DFT-r2SCAN run on hcp Hf (P63/mmc), (0001) surface, 10.0 Å film finished: average nearest-neighbor distance ⟨dNN⟩ = 2.983 angstrom, slab thickness d between the centres of the outermost atoms = 7.355 angstrom, shortest nearest-neighbor distance = 2.983 angstrom
DFT-PBEsol run on Co3 Ni1 (100) surface (Pmmn, orthorhombic), 6.0 Å thick film finished: average nearest-neighbor distance ⟨dNN⟩ = 2.397 angstrom, slab thickness d between the centres of the outermost atoms = 3.967 angstrom, shortest nearest-neighbor distance = 2.389 angstrom
DFT-r2SCAN run on Ag3 Ir1 Y4 (110) surface (P4/mmm, tetragonal), 12.4 Å thick film finished: average nearest-neighbor distance ⟨dNN⟩ = 2.967 angstrom, slab thickness d between the centres of the outermost atoms = 10.25 angstrom, shortest nearest-neighbor distance = 2.757 angstrom
DFT-r2SCAN run on LaCoAl (P21/c), (100) surface, 9.4 Å film finished: average nearest-neighbor distance ⟨dNN⟩ = 2.305 angstrom, slab thickness d between the centres of the outermost atoms = 7.628 angstrom, shortest nearest-neighbor distance = 2.223 angstrom
DFT-r2SCAN run on Ti6NO (P-31c), (10-11) surface, 8.0 Å film finished: average nearest-neighbor distance ⟨dNN⟩ = 2.040 angstrom, slab thickness d between the centres of the outermost atoms = 7.394 angstrom, shortest nearest-neighbor distance = 1.960 angstrom
DFT-PBEsol run on Fe2CoNi4 (R3m), (11-20) surface, 4.9 Å film finished: average nearest-neighbor distance ⟨dNN⟩ = 2.370 angstrom, slab thickness d between the centres of the outermost atoms = 3.662 angstrom, shortest nearest-neighbor distance = 2.346 angstrom
DFT-r2SCAN run on Hf1 Mo4 Ta5 (110) surface (P4/mmm, tetragonal), 9.1 Å thick film finished: average nearest-neighbor distance ⟨dNN⟩ = 2.702 angstrom, slab thickness d between the centres of the outermost atoms = 6.811 angstrom, shortest nearest-neighbor distance = 2.589 angstrom
DFT-HSE06 run on Al3 Rh1 S6 (112̄0) surface (R3̄, rhombohedral), 12.0 Å thick film finished: average nearest-neighbor distance ⟨dNN⟩ = 2.313 angstrom, slab thickness d between the centres of the outermost atoms = 11.69 angstrom, shortest nearest-neighbor distance = 2.215 angstrom
DFT-PBEsol run on Co3PdNi2 (P4/mmm), (101) surface, 9.8 Å film finished: average nearest-neighbor distance ⟨dNN⟩ = 2.397 angstrom, slab thickness d between the centres of the outermost atoms = 8.557 angstrom, shortest nearest-neighbor distance = 2.290 angstrom
DFT-r2SCAN run on diindium sulfide (101̄0) surface (P31m, trigonal), 5.7 Å thick film finished: average nearest-neighbor distance ⟨dNN⟩ = 2.694 angstrom, slab thickness d between the centres of the outermost atoms = 4.157 angstrom, shortest nearest-neighbor distance = 2.646 angstrom
DFT-r2SCAN run on Pt2AgGa2 (P4/mbm), (100) surface, 11.1 Å film finished: average nearest-neighbor distance ⟨dNN⟩ = 2.594 angstrom, slab thickness d between the centres of the outermost atoms = 9.753 angstrom, shortest nearest-neighbor distance = 2.513 angstrom
r²SCAN+D3(BJ) run on Hf1 Se6 Ta1 Zr1 (R3, rhombohedral), free-standing 2D crystal, 2-layer finished: average nearest-neighbor distance ⟨dNN⟩ = 2.620 angstrom, height difference Δz between the highest and lowest atoms = 9.416 angstrom, mean layer spacing = 6.226 angstrom
DFT-r2SCAN run on Cu2 Nb1 (112̄0) surface (P6/mmm, hexagonal), 6.4 Å thick film finished: average nearest-neighbor distance ⟨dNN⟩ = 2.509 angstrom, slab thickness d between the centres of the outermost atoms = 4.336 angstrom, shortest nearest-neighbor distance = 2.473 angstrom
r²SCAN+D3(BJ) run on In1 Sb1 Te3 (Pnma, orthorhombic), free-standing 2D crystal, 3-layer finished: average nearest-neighbor distance ⟨dNN⟩ = 2.822 angstrom, height difference Δz between the highest and lowest atoms = 20.23 angstrom, mean layer spacing = 7.339 angstrom
DFT-r2SCAN run on Hf3 O1 (112̄0) surface (P6₃22, hexagonal), 13.8 Å thick film finished: average nearest-neighbor distance ⟨dNN⟩ = 2.225 angstrom, slab thickness d between the centres of the outermost atoms = 12.60 angstrom, shortest nearest-neighbor distance = 2.115 angstrom
DFT-PBEsol run on Ge1 Hf1 Nb2, slab model of the (001) surface, approximately 8 Å thick, indexed in the ordered unit cell, with Zr on the outermost Nb sites finished: average nearest-neighbor distance ⟨dNN⟩ = 2.724 angstrom, height difference Δz between the highest and lowest atoms = 6.527 angstrom, substituent–host NN distance in the slab = 2.751 angstrom
DFT-r2SCAN run on C1 Sc1 Te1 Y1 (112̄0) surface (P6₃mc, hexagonal), 7.3 Å thick film finished: average nearest-neighbor distance ⟨dNN⟩ = 2.396 angstrom, slab thickness d between the centres of the outermost atoms = 7.631 angstrom, shortest nearest-neighbor distance = 2.133 angstrom
DFT-HSE06 run on Al5 As1 P1 Sb3 (010) surface (Imm2, orthorhombic), 8.4 Å thick film finished: average nearest-neighbor distance ⟨dNN⟩ = 2.519 angstrom, slab thickness d between the centres of the outermost atoms = 7.348 angstrom, shortest nearest-neighbor distance = 2.341 angstrom
DFT-r2SCAN run on BiRhO3 (Pnma), (001) surface, 8.0 Å film finished: average nearest-neighbor distance ⟨dNN⟩ = 2.047 angstrom, slab thickness d between the centres of the outermost atoms = 6.820 angstrom, shortest nearest-neighbor distance = 1.936 angstrom
DFT-r2SCAN run on Hf2Ni4ZnGa (P-3m1), (10-10) surface, 10.5 Å film finished: average nearest-neighbor distance ⟨dNN⟩ = 2.426 angstrom, slab thickness d between the centres of the outermost atoms = 9.144 angstrom, shortest nearest-neighbor distance = 2.351 angstrom
DFT-HSE06 run on monoclinic wolframite-type CuWO4 (P2/c), (001) surface, 5.0 Å film (remark: not the ground state) finished: average nearest-neighbor distance ⟨dNN⟩ = 1.784 angstrom, slab thickness d between the centres of the outermost atoms = 5.269 angstrom, shortest nearest-neighbor distance = 1.749 angstrom
rev-vdW-DF2 run on lanthanum(II) bromide (R3m, rhombohedral), free-standing 2D crystal, 4-layer finished: average nearest-neighbor distance ⟨dNN⟩ = 3.041 angstrom, height difference Δz between the highest and lowest atoms = 24.61 angstrom, mean layer spacing = 6.920 angstrom
DFT-PBEsol run on As2 Ga1 In3 Sb2 (100) surface (C2/m, monoclinic), 20.1 Å thick film finished: average nearest-neighbor distance ⟨dNN⟩ = 2.771 angstrom, slab thickness d between the centres of the outermost atoms = 18.83 angstrom, shortest nearest-neighbor distance = 2.694 angstrom
HSE06+D3 run on MgI2 (P3m1), sheet, 4 layers finished: average nearest-neighbor distance ⟨dNN⟩ = 2.916 angstrom, height difference Δz between the highest and lowest atoms = 24.66 angstrom, mean layer spacing = 7.111 angstrom
DFT-r2SCAN run on Mo1 Si2 Ta3 (110) surface (Fmm2, orthorhombic), 4.3 Å thick film finished: average nearest-neighbor distance ⟨dNN⟩ = 2.513 angstrom, slab thickness d between the centres of the outermost atoms = 2.773 angstrom, shortest nearest-neighbor distance = 2.424 angstrom
DFT-r2SCAN run on Ca1 P1 Zn1 (100) surface (C2/m, monoclinic), 9.6 Å thick film finished: average nearest-neighbor distance ⟨dNN⟩ = 2.585 angstrom, slab thickness d between the centres of the outermost atoms = 7.519 angstrom, shortest nearest-neighbor distance = 2.399 angstrom
DFT-r2SCAN run on Al2 Si2 Yb1 (112̄0) surface (P3̄m1, trigonal), 16.5 Å thick film finished: average nearest-neighbor distance ⟨dNN⟩ = 2.570 angstrom, slab thickness d between the centres of the outermost atoms = 14.77 angstrom, shortest nearest-neighbor distance = 2.446 angstrom
DFT-r2SCAN run on Y3Ag8 (C2/m), (110) surface, 7.6 Å film finished: average nearest-neighbor distance ⟨dNN⟩ = 2.831 angstrom, slab thickness d between the centres of the outermost atoms = 6.426 angstrom, shortest nearest-neighbor distance = 2.698 angstrom
DFT-r2SCAN run on Al3 Pd2 Rh1 Zr3 (101̄0) surface (P6̄2m, hexagonal), 6.2 Å thick film finished: average nearest-neighbor distance ⟨dNN⟩ = 2.594 angstrom, slab thickness d between the centres of the outermost atoms = 4.594 angstrom, shortest nearest-neighbor distance = 2.490 angstrom
DFT-HSE06 run on Pb3 S3 Se1 Sn1 (112̄0) surface (R3m, rhombohedral), 4.2 Å thick film finished: average nearest-neighbor distance ⟨dNN⟩ = 2.686 angstrom, slab thickness d between the centres of the outermost atoms = 2.206 angstrom, shortest nearest-neighbor distance = 2.582 angstrom
DFT-PBEsol run on Ag2 Al1 Ba1, slab model of the (112̄0) surface, approximately 11 Å thick, indexed in the ordered unit cell, with Li on the outermost Ag sites finished: average nearest-neighbor distance ⟨dNN⟩ = 2.807 angstrom, height difference Δz between the highest and lowest atoms = 9.328 angstrom, substituent–host NN distance in the slab = 2.636 angstrom
DFT-PBEsol run on Al1 La1 Pt1 (001) surface (Pnma, orthorhombic), 7.8 Å thick film finished: average nearest-neighbor distance ⟨dNN⟩ = 2.647 angstrom, slab thickness d between the centres of the outermost atoms = 6.939 angstrom, shortest nearest-neighbor distance = 2.535 angstrom